Simulation summary

Crystal & Space group & Theory & ω$_p$,a [eV] & Plasma frequency along the b axis [eV] & ω$_p$ (E ∥ c) [eV] \\
\hline
GaSr$_4$Si$_3$ & Pmm2, no. 25 & r²SCAN & 2.58 & 2.78 & 0.35 \\